{"compound": "amorphous Sc2O3", "system": "reaction Sc-O + HF → Sc-F + H-O of one molecule with one Sc-O bond, at one 2.04 Å bond picked as typical, with the attacked Sc bonded to 5 O, and the leaving O to 4 Sc at angles of 88°, 89° and 134° to the bond", "method": "rev-vdW-DF2 on r2SCAN+rVV10 geometries", "remark": "the same calculation in r2SCAN+rVV10 missed its lab check on reaction energies; a learned potential made the glass; other bonds change too; the search is unsure in glasses with a metal; the molecule falls apart with no barrier; the attacked bond doesn't fully break", "energy of the product minus that of the free molecule plus the empty glass [eV]": -0.50}
{"compound": "layered hexagonal ZnO, held flat, with Ga substituted on 8.33% of cation sites and 4.17% of cation sites left vacant for charge compensation", "system": "stress-free, one quasi-random Zn42Ga4O48 cell", "method": "r2SCAN+rVV10", "lattice parameter a [Å]": 3.408, "unit-cell parameter c [Å]": 4.421}
{"compound": "a free-standing (110) film of 6 cation layers cut from rutile (P42/mnm) GeO2", "system": "2×1 cell, bare", "method": "r2SCAN+rVV10", "remark": "not checked against measurements; the k-mesh can miss a band edge", "E_ea relative to the bulk conduction-band edge (mean of both sides) [eV]": 6.03}
{"compound": "theta-alumina", "system": "N–Ga defect pair (N_O–Ga_Al), in its lowest form at each charge", "method": "HSE", "remark": "the supercell may bias an open shell's anisotropy; its two charges lie on unlike sites or axes; not checked against measurements", "(0/-1) charge transition level above the VBM at -1.5% hydrostatic volume change [eV]": 2.634, "(0/-1) charge transition level above the VBM at +1.5% hydrostatic volume change [eV]": 2.589, "defect level E(0/-1) − E_v, (001) biaxial strain of -2% [eV]": 2.636, "defect level E(0/-1) − E_v, (001) biaxial strain of +2% [eV]": 2.622, "(0/-1) charge transition level above the VBM at -1% strain under uniaxial stress along [100] [eV]": 2.611, "(0/-1) charge transition level above the VBM at +1% strain under uniaxial stress along [100] [eV]": 2.613}